Simulation summary

Q: What does PET-OMat-S (machine-learned potential) give for AlGa<sub>2</sub>InAs<sub>4</sub> (space group P-42m)?
A: The mean atomic volume is 25.1 A^3/atom.

Task: estimate the OFR2 result for TiAgInSn (space group Pmmm).
Answer: E<sub>form</sub> -0.11 eV/atom

Task: estimate the optB86b-vdW result for Pt<sub>2</sub>Te (space group P6<sub>3</sub>/mmc).
Answer: density of states N(E) averaged over approximately E<sub>F</sub> ± 0.2 eV 0.495 states/eV per atom

Q: What does r2SCAN give for Ir<sub>2</sub>MoSi<sub>2</sub> (space group P-3m1)?
A: The E<sub>form</sub> is -0.35 eV/atom.